First-principles data

According to rev-vdW-DF2, CH3CO adsorbed on Mo(110) has a shortest bond from adsorbate C to surface Mo of 2.17 Å, a shortest bond from adsorbate O to surface Mo of 2.08 Å, a C-H bond length within the adsorbate of 1.10 Å, a C-C bond length within the adsorbate of 1.51 Å and a C-O bond length within the adsorbate of 1.43 Å.